quartz (SiO₂) (space group P3₂21, no. 154), Hf_{Si}-B_{Si} complex, in its lowest form at each charge by DD-r²SCAN (remark: not checked against measurements) → relaxation volume (charge 0) 3.7 Å³
Si, Nᵢ-Bi_{Si} complex, in its lowest form at each charge by DFT-HSE06 → relaxation volume (charge +1, Fermi level at the valence band top) 21.9 Å³, relaxation volume (charge +1, Fermi level at the conduction band bottom) 19.1 Å³, slope of the formation energy with tensile biaxial strain in the (001) plane (charge +1, Fermi level at the valence band top, minimum over orientations) -237 meV/%, slope of the formation energy with tensile biaxial strain in the (001) plane (charge +1, Fermi level at the valence band top, maximum over orientations) -32 meV/%, slope of the formation energy with tensile strain under uniaxial stress along [110] (charge +1, Fermi level at the valence band top, minimum over orientations) -130 meV/%, slope of the formation energy with tensile strain under uniaxial stress along [110] (charge +1, Fermi level at the valence band top, maximum over orientations) 24 meV/%
Al1 Ni3 (space group Pm3̄m, no. 221), Brᵢ diffusion, on the way Br takes a site of Ni and pushes that atom out, at the highest saddle for diffusion in three dimensions, Br next to 5 Ni and 2 Al, host Ni displaced off the lattice sites by DFT-r2SCAN (remark: run without spin, though r2SCAN would give the crystal moments; rough, from a coarse k-mesh) → relaxation volume 29.8 Å³
Ir1 Si1 (space group Pnma, no. 62), point defect Brᵢ, another low site, Br takes a site of Si and pushes that atom out, Br next to 6 Ir and 2 Si, host Si displaced off the lattice sites, 0.14 Å from the nearest ideal Si site by DFT-r2SCAN (remark: rough, from a coarse k-mesh) → relaxation volume 23.5 Å³
C (space group Fd-3m), Mg on C's site next to a vacancy of C, in its lowest form at each charge by DFT-HSE06 → relaxation volume (charge -2, Fermi level at the valence band top) 6.4 Å³, relaxation volume (charge -2, Fermi level at the conduction band bottom) 4.7 Å³, slope of the formation energy with tensile biaxial strain in the (001) plane (charge -2, Fermi level at the valence band top) -331 meV/%, slope of the formation energy with tensile strain under uniaxial stress along [110] (charge -2, Fermi level at the valence band top, minimum over orientations) -253 meV/%, slope of the formation energy with tensile strain under uniaxial stress along [110] (charge -2, Fermi level at the valence band top, maximum over orientations) -75 meV/%
β-Ga₂O₃, V_{O}-Ca_{Ga} complex, in its lowest form at each charge by DFT-HSE06 (remark: not checked against measurements) → relaxation volume (charge +2, Fermi level at the valence band top) 5.5 Å³, relaxation volume (charge +2, Fermi level at the conduction band bottom) 20.3 Å³
4H-SiC (space group P63mc), Ga on Si's site next to O on C's site, in its lowest form at each charge by DFT-r2SCAN (remark: not checked against measurements) → relaxation volume (charge 0) 5.1 Å³, slope of the formation energy with tensile biaxial strain in the (001) plane (charge 0) -149 meV/%, slope of the formation energy with tensile strain under uniaxial stress along [100] (charge 0, minimum over orientations) -103 meV/%, slope of the formation energy with tensile strain under uniaxial stress along [100] (charge 0, maximum over orientations) -23 meV/%
As1 Ga1, point defect Re_{Ga}, in its lowest form at each charge by DD-r²SCAN → relaxation volume (charge +1, Fermi level at the valence band top) 1.8 Å³, relaxation volume (charge +1, Fermi level at the conduction band bottom) 20.0 Å³, slope of the formation energy with tensile biaxial strain in the (001) plane (charge +1, Fermi level at the valence band top) -9 meV/%, slope of the formation energy with tensile strain under uniaxial stress along [110] (charge +1, Fermi level at the valence band top) -5 meV/%
Ga1 N1, Si_{Ga}-Ca_{Ga} complex, in its lowest form at each charge by DFT-HSE06 (remark: not checked against measurements) → relaxation volume (charge 0) 5.2 Å³, slope of the formation energy with tensile biaxial strain in the (001) plane (charge 0) -153 meV/%, slope of the formation energy with tensile strain under uniaxial stress along [100] (charge 0, minimum over orientations) -79 meV/%, slope of the formation energy with tensile strain under uniaxial stress along [100] (charge 0, maximum over orientations) -39 meV/%
rutile SnO₂, Ga_{Sn}-F_{O} complex, in its lowest form at each charge by DD-r²SCAN (remark: not checked against measurements) → relaxation volume (charge 0) -3.9 Å³, slope of the formation energy with tensile biaxial strain in the (001) plane (charge 0) 55 meV/%, slope of the formation energy with tensile strain under uniaxial stress along [100] (charge 0) 11 meV/%
cubic Sc2O3 (space group Ia-3), N on O's site next to Zr on Sc's site, in its lowest form at each charge by DD-r²SCAN (remark: not checked against measurements) → relaxation volume (charge +1, Fermi level at the valence band top) 4.2 Å³, relaxation volume (charge +1, Fermi level at the conduction band bottom) 5.6 Å³
bixbyite In₂O₃ (space group Ia3̄, no. 206), Zn_{In}-N_{O} complex, in its lowest form at each charge by DD-r²SCAN (remark: not checked against measurements) → relaxation volume (charge +4, Fermi level at the valence band top) 15.6 Å³, relaxation volume (charge +4, Fermi level at the conduction band bottom) 38.3 Å³, slope of the formation energy with tensile biaxial strain in the (001) plane (charge +4, Fermi level at the valence band top, minimum over orientations) -198 meV/%, slope of the formation energy with tensile biaxial strain in the (001) plane (charge +4, Fermi level at the valence band top, maximum over orientations) -141 meV/%, slope of the formation energy with tensile strain under uniaxial stress along [110] (charge +4, Fermi level at the valence band top, minimum over orientations) -90 meV/%, slope of the formation energy with tensile strain under uniaxial stress along [110] (charge +4, Fermi level at the valence band top, maximum over orientations) -22 meV/%
Ga1 P1, point defect Brᵢ, in the lowest form on its migration path by DFT-r2SCAN (remark: not checked against measurements) → relaxation volume (charge +1, Fermi level at the valence band top) 28.9 Å³, relaxation volume (charge +1, Fermi level at the conduction band bottom) 25.9 Å³
O1 Zn1, point defect Os_{Zn}, in its lowest form at each charge by DFT-HSE06 (remark: the spin is unsure; not checked against measurements) → relaxation volume (charge +1, Fermi level at the valence band top) 9.0 Å³, relaxation volume (charge +1, Fermi level at the conduction band bottom) 11.6 Å³, slope of the formation energy with tensile biaxial strain in the (001) plane (charge +1, Fermi level at the valence band top) -179 meV/%, slope of the formation energy with tensile strain under uniaxial stress along [100] (charge +1, Fermi level at the valence band top, minimum over orientations) -93 meV/%, slope of the formation energy with tensile strain under uniaxial stress along [100] (charge +1, Fermi level at the valence band top, maximum over orientations) -29 meV/%
sphalerite (ZnS), V_{S}-Cl_{S} complex, in its lowest form at each charge by DFT-HSE06 (remark: energies and stresses disagree on it; not checked against measurements) → relaxation volume (charge +1, Fermi level at the valence band top) -6.2 Å³, relaxation volume (charge +1, Fermi level at the conduction band bottom) 3.9 Å³
monoclinic ZrO₂ (space group P2₁/c, no. 14), Si_{Zr}-N_{O} complex, in its lowest form at each charge by DFT-HSE06 (remark: not checked against measurements) → relaxation volume (charge +3, Fermi level at the valence band top) -1.6 Å³, relaxation volume (charge +3, Fermi level at the conduction band bottom) -3.3 Å³, slope of the formation energy with tensile biaxial strain in the (001) plane (charge +3, Fermi level at the valence band top) 7 meV/%, slope of the formation energy with tensile strain under uniaxial stress along [100] (charge +3, Fermi level at the valence band top) -2 meV/%
theta-Al₂O₃, Hᵢ-Hf_{Al} complex, in its lowest form at each charge by DFT-HSE06 (remark: not checked against measurements) → relaxation volume (charge 0) 14.0 Å³, slope of the formation energy with tensile biaxial strain in the (001) plane (charge 0) -322 meV/%, slope of the formation energy with tensile strain under uniaxial stress along [100] (charge 0) -101 meV/%
alpha-Ta, point defect Ga_{Ta} by RPBE (remark: the same calculation in PBEsol missed its lab check) → relaxation volume -2.4 Å³, slope of the formation energy with tensile biaxial strain in the (110) plane 27 meV/%, slope of the formation energy with tensile strain under uniaxial stress along [100] 7 meV/%
Al1 N1, Si_{Al}-Li_{Al} complex, in its lowest form at each charge by DFT-r2SCAN (remark: the spin is unsure; not checked against measurements) → relaxation volume (charge +1, Fermi level at the valence band top) 0.6 Å³, relaxation volume (charge +1, Fermi level at the conduction band bottom) 7.3 Å³, slope of the formation energy with tensile biaxial strain in the (001) plane (charge +1, Fermi level at the valence band top) 51 meV/%, slope of the formation energy with tensile strain under uniaxial stress along [100] (charge +1, Fermi level at the valence band top, minimum over orientations) 5 meV/%, slope of the formation energy with tensile strain under uniaxial stress along [100] (charge +1, Fermi level at the valence band top, maximum over orientations) 45 meV/%
HfZrO4 (space group Pc), Si on Hf's site next to Si on Hf's site, an ordered alloy, in its lowest form at each charge by DFT-HSE06 (remark: not checked against measurements) → relaxation volume (charge 0) -8.6 Å³, slope of the formation energy with tensile biaxial strain in the (001) plane (charge 0) -9 meV/%, slope of the formation energy with tensile strain under uniaxial stress along [100] (charge 0) -119 meV/%
Ti2N (space group P42/mnm), interstitial Cl, most stable site, Cl takes a site of N and pushes that atom out, Cl next to 6 Ti, host N displaced off the lattice sites by DFT-r2SCAN (remark: rough, from a coarse k-mesh) → relaxation volume 14.1 Å³